thermal ALD of Ir on Ir(211) from Ir(hfac)(CO)2, then O3, doses: 10 Pa for 2 s then 100 Pa for 10 s, with 5 s purges, hfac: hexafluoroacetylacetonate
functional: a mean-field microkinetic model on r2SCAN+rVV10//rev-vdW-DF2 (worse than guessing on published processes)
remark: this model missed its lab check; every site acts as a step edge in the model; the precursor already loosens a ligand as it lands; the model has no sink for the precursor's carbon, so any that stays limits growth; crowding rests on a rough rule; saturation is unsure, as dense layers rebuild the surface; self-limited growth
net Ir growth per cycle (400 °C): 4.8 atoms/nm²